| compound | symmetry | case | functional | remark | result |
|---|---|---|---|---|---|
| monoclinic HfO₂ | P2₁/c | Al-vacancy pair (Al_{Hf}–V_{O}), on O bonded to 4 Hf at 2.20 Å on average, magnetization 0 μB per cell at charge -1 and 1 μB per cell at charge -2 | HSE06 hybrid DFT | the pair isn't bound at some charges; such energies were too low in their lab check | vertical photoionisation energy for electron release from charge state -2 0.98 eV |
| amorphous SiO₂ with 4.1 OH/nm² | - | band of the symmetric Mo-Cl stretch of Cl bonded to Mo (one mode per cell) at the reacting site after the step O-H* + O-MoOCl3* → (O)2MoOCl2* + HCl (earlier: MoOCl4 binds at O-H and loses Cl as HCl), cell area 1.5 nm² | r²SCAN+rVV10 | one small patch, and a learned potential made the glass; the product may have lower forms; less sure, as it couples to atoms that were held | weight of the assigned motion in the band 76 % |